Computed values

DFT-r2SCAN predicts that sulfur impurity at the CSL Σ5 (210)[001] symmetric tilt boundary in fcc iridium (areal solute density 1/0.83 nm⁻²) (remark: not checked against measurements; the fracture surfaces are metastable) has a free surface segregation energy E_seg (bulk Ir substitutional reference, as-cleaved solute site, exothermic negative) of -4.70 eV.
scalar-relativistic r²SCAN gives an isolated pair of neutral Sb and I atoms (lowest electronic state found, spin-unrestricted) a S² expectation value at an internuclear distance of 0.8 Å of 2.43, a S² expectation value at an internuclear distance of 0.9 Å of 2.01, a S² expectation value at an internuclear distance of 1 Å of 2.02, a S² expectation value at an internuclear distance of 1.1 Å of 2.02, a S² expectation value at an internuclear distance of 1.2 Å of 2.01 and a S² expectation value at an internuclear distance of 1.3 Å of 2.01.
r²SCAN-D4//ωB97X-D3(BJ) predicts that the gas-phase reaction MoO2Br2 + Si(OH)2(OSiH3)2 → MoO2(OSi(OH)(OSiH3)2)Br + HBr (second reactant: a molecular model of a geminal silanol; surface modeled: silica) (remark: not checked against measurements) has an enthalpy change of the reaction at 298 K of 3.2 kJ mol⁻¹.
DFT-r2SCAN predicts that an O atom (bonded to 1 In and 3 Zn; 2.84 Å from the defect) at an O vacancy (charge +2; the missing O was bonded to 1 In, 1 Ga and 2 Zn; nearest metals Zn at 1.8 Å, In at 2.1 Å, Zn at 2.5 Å, Ga at 2.7 Å and Zn at 3.1 Å) in amorphous 2:1:3 indium-gallium-zinc oxide (remark: such values missed their lab check; a learned potential made the glass; includes a lasting rearrangement of the glass) has a C_Q(¹⁷O) of -4.10 MHz and a quadrupolar asymmetry parameter η_Q of 0.58.
r²SCAN+rVV10 predicts that isolated Mn atom on defective free-standing ML 1T-PtSe2 (one V_Se, upper Se sublayer) (activated state for permeation through the membrane) (remark: the spin state depends on the k-mesh; the top is a crossing of two electronic states) has an atomic moment of manganese by Hirshfeld analysis of 4.05 Bohr magnetons and a N↑ − N↓ of 5 Bohr magnetons.
r²SCAN+rVV10 predicts that the reaction Si-H + H2S → Si-SH + H2 of one molecule with one Si-H bond in amorphous silicon nitride with 20 at.% incorporated H (SiN:H, simulated as Si44N62H26) (at one 1.48 Å bond picked as typical, with the attacked Si bonded to 2 H and 2 N, and the leaving H to 1 Si, at the transition state) (remark: the glass is a bond-switching model; other bonds change too) has a QTAIM charge of the attacked Si center of 2.88 e, a net Bader charge on the departing H of -0.24 e, a Bader charge on the S atom of the molecule of -0.57 e and a Bader charge on the transferred H atom of 0.10 e.
DFT-HSE06 gives wurtzite Al0.75Sc0.25N with 8.33% Mg and 8.33% Ti on the cation sublattice (zero stress, one Al28Sc12Ti4Mg4N48 special quasirandom structure (SQS), single-domain) (remark: not checked against measurements) an elastic stiffness constant C11 of 306 GPa, an elastic stiffness constant C12 of 146 GPa, an elastic stiffness constant C13 of 131 GPa, an elastic stiffness constant C33 of 200 GPa and an elastic stiffness constant C44 of 103 GPa.
DFT-r2SCAN gives O vacancy with 2 added H atoms near the amorphous Al2O3/amorphous InGaZnO4 interface (a-Al2O3 side of interface 1, d = 2.0 Å) (remark: one site in one model; a lower structure may be missing; the passivant doesn't stay bonded at the defect; includes a wider rearrangement of the stack; an unsure charge correction; its depth differs with its charge; not checked against measurements) a reaction energy of passivation with H2 as the atomic reservoir, E_F at midgap of amorphous InGaZnO4 (negative if exothermic) of -2.27 eV.